{"compound": "gaseous MgCl(OiPr)", "system": "name: chloro(isopropoxo)magnesium", "method": "G0W0@ωB97X-D3(BJ)//ωB97X-D3(BJ)", "remark": "not checked against measurements", "ionization energy of occupied level 8, counted from the highest, degenerate levels grouped [eV]": 15.3, "ionization energy of occupied level 9, counted from the highest, degenerate levels grouped [eV]": 16.1, "ionization energy of occupied level 10, counted from the highest, degenerate levels grouped [eV]": 19.1, "ionization energy of occupied level 11, counted from the highest, degenerate levels grouped [eV]": 22.4, "ionization energy of occupied level 12, counted from the highest, degenerate levels grouped [eV]": 24.1, "ionization energy of occupied level 13, counted from the highest, degenerate levels grouped [eV]": 24.2}
{"compound": "C on O's site with added H near the interface of amorphous HfO2 on amorphous InGa3Zn2O8", "system": "1.9 Å into the amorphous InGa3Zn2O8 from interface 1", "method": "HSE", "remark": "one site in one model; the passivant doesn't stay bonded at the defect", "net spin moment, q = +7 [μ_B]": 0.00}
{"compound": "amorphous multicomponent oxide with In, Ga and Zn cations in a mole ratio of 1:3:6", "system": "Ga atom (bonded to 4 O at 1.81 to 1.92 Å), defect-free, quenched sample 5", "method": "LAK on r²SCAN geometries", "remark": "such values missed their lab check; a learned potential made the glass", "gallium-71 quadrupolar coupling C_Q [MHz]": -19.5}
{"compound": "free-standing wz-AlN(0001) (bulk space group P6_3mc, thickness of 7 cation layers)", "system": "2×2 cell, with 3 × (OH⁻ added on the positive face and H⁺ added on the negative face), doped with 1 Sc for Al per 33 Å² cell, dopants in the outermost cation layer at the polarization's negative face", "method": "one-shot HSE06 on r²SCAN+rVV10 orbitals and geometries", "remark": "the same calculation in r2SCAN+rVV10 missed its lab check", "ΔE_seg from the slab center, negative if favorable [eV per Sc]": 0.089}
{"compound": "Nb3Al", "space_group": "Pm-3n", "system": "free-standing 0.42 nm diameter [100] nanowire, 4 atoms per repeat, as AlNb3, 300 K, current along the wire", "method": "PBEsol on rescaled r²SCAN geometries", "remark": "not checked against measurements; gapped, so only thermal carriers conduct and the value is very unsure", "ballistic Landauer conductance [G₀]": 0.0011, "conductance per unit cross-section in the ballistic limit [×10¹⁵ S/m²]": 0.0006, "Sharvin conductance per unit area relative to the bulk value": 0.0007, "ratio of electrical conductivity to that of the bulk for a common constant relaxation time": 0.0004}
{"compound": "atomic Al adsorbed on Al-terminated Al3Ti(110) precovered with 17.1 Al per nm²", "system": "1.4 nm² cell", "method": "rev-vdW-DF2", "remark": "the surface itself rearranges; the layer rearranges into a higher form than its reference, and a lower one may exist", "net Bader charge of the adsorbate [e]": 0.08, "ΔΦ_ads [eV]": -0.07, "highest harmonic wavenumber of the adsorbate [cm⁻¹]": 224}
{"compound": "non-crystalline Ga-Zn oxide of metal composition Ga:Zn = 1:5", "system": "Zn atom (bonded to 4 O; 3.92 Å from the defect) at interstitial H (charge +1; as a hydroxyl; nearest metals Zn at 2.4 Å, Zn at 2.4 Å, Zn at 2.5 Å, Zn at 2.6 Å and Zn at 2.8 Å)", "method": "r²SCAN", "remark": "not checked against measurements; a learned potential made the glass; includes a lasting rearrangement of the glass; without the cell's charged background, about 0.2 eV higher per unit of positive charge; with the core hole its sign may differ", "ΔEB(Zn 1s, initial state) with respect to the pristine-film Zn average [eV]": -0.04, "initial-state chemical shift of the Zn 1s XPS binding energy from the same atom's defect-free value [eV]": -0.17}
{"compound": "gas-phase ligand exchange Pt(CH3)3Cp + GeH4 → PtH(CH3)2Cp + GeH3CH3", "method": "PBE0-D3(BJ)//ωB97X-D3(BJ)", "remark": "not checked against measurements", "ΔH_rxn at 298 K [kJ/mol]": -42.7}
{"compound": "the aqueous cleavage of the Si-Si bond of SiF3-SiH2BH3⁻ (a cluster model of boron-doped silicon) by HF2⁻", "system": "3 further explicit waters, etchant at 1 mol/L", "method": "ωB97M-V/SMD//B3LYP-D4", "remark": "this method missed its lab check; continuum solvation is poor at so high a charge", "electronic energy ΔE of the prereaction complex referenced to the free reactants [kJ/mol]": -19.7, "ΔEel(separated reactants → product complex) [kJ/mol]": -206.2}
{"compound": "additional zinc atom in the amorphous SrTiO₃ matrix", "system": "Fermi level at mid-gap", "method": "r²SCAN", "remark": "not checked against measurements; a learned potential made the glass", "preferred charge state [e]": 2}
{"compound": "C on Si's site near the interface of pseudomorphic Si0.75Ge0.25 on Si(001)", "system": "3.4 Å into the Si0.75Ge0.25 from interface 1", "method": "HSE", "remark": "one site in one model; shallow levels aren't counted", "charge state stable throughout the band gap of Si₀.₇₅Ge₀.₂₅ [e]": 0.00}
{"compound": "gaseous CrO2(NEtMe)2⁺", "system": "doublet, cation of: bis(ethylmethylamido)dioxochromium", "method": "ωB97X-D3(BJ)", "Cr(center)–O(ligand) distance [angstrom]": 1.548, "Cr(center)–N(ligand) distance [angstrom]": 1.870, "nitrogen–chromium–nitrogen angle [°]": 102, "N–Cr–O angle [°]": 109, "oxygen–chromium–oxygen angle [°]": 118}
{"compound": "Ni(iPr-amd) adsorbed on Al-terminated Ni2Al3(10-11)", "system": "iPr-amd: N,N'-diisopropylacetamidinate", "method": "optB88-vdW//rev-vdW-DF2", "remark": "the same calculation in rev-vdW-DF2 missed its lab check", "formation energy w.r.t. Ni(s) + CH₄(g) + NH₃(g) + H₂(g) [eV]": 4.04}
{"compound": "non-crystalline In-Ga oxide of metal composition In:Ga = 1:1", "system": "Ga atom (bonded to 4 O; 3.89 Å from the defect) at an O vacancy holding two H (charge +2; as one H on metal and a hydroxyl; the missing O was bonded to 3 In and 1 Ga; nearest metals In at 2.0 Å, In at 2.2 Å, Ga at 2.4 Å, In at 2.8 Å and In at 3.8 Å)", "method": "r²SCAN", "remark": "not checked against measurements; a learned potential made the glass; without the cell's charged background, about 0.2 eV higher per unit of positive charge; with the core hole its sign may differ", "ΔEB(Ga 1s, initial state) with respect to the pristine-film Ga average [eV]": -0.06, "initial-state chemical shift of the Ga 1s XPS binding energy from the same atom's defect-free value [eV]": -0.02}
{"compound": "the gas-phase protolysis MoOCl4 + CH3C(O)OH → MoO(CH3C(O)O)Cl3 + HCl", "method": "ωB97M-V//ωB97X-D3(BJ)", "κ_Eck at 100 °C for the highest-lying TS": 1, "κ_Eck at 200 °C for the highest-lying TS": 1, "κ_Eck at 300 °C for the highest-lying TS": 1, "κ_Eck at 400 °C for the highest-lying TS": 1}
{"compound": "amorphous Nb2O5", "system": "one Kr atom, at one cell's lowest site, centred 2.92 Å from the nearest atom of the undisturbed glass, closest contact Kr to O 3.17 Å, at rest", "method": "r²SCAN+rVV10", "remark": "a learned potential made the glass; bonds of the glass change", "net atomic charge on Kr (Bader) [e]": 0.02, "maximum displacement magnitude among the glass matrix atoms [angstrom]": 0.48, "deformation energy of the glass [eV]": 0.04}